- cubic InPd$_{4}$Sb$_{12}$ (space group Im-3, cubic): DFT (r2SCAN) ρ 7.64 g/cm^3, formation energy ΔE$_{cp}$ relative to the most competing phases 55 meV per atom, E$_{coh}$ 3.12 eV per atom, DOS(E$_{F}$) 0.55 per eV per atom